{"formula": "monoclinic Ca2VWO6", "sg": "C2/m", "xc": "r2SCAN+U", "magnetic moment [μ_B/atom]": 0.00}
{"formula": "tetragonal Hf2NiRu", "sg": "P4/mmm", "xc": "r2SCAN", "magnetic moment [μ_B/atom]": 0.00}
{"formula": "tetragonal Ca3Y5", "sg": "P4/mmm", "xc": "r2SCAN", "magnetic moment [μ_B/atom]": 0.00}
{"formula": "BaLa3(BO3)4", "sg": "R32", "xc": "r2SCAN", "magnetic moment [μ_B/atom]": 0.05}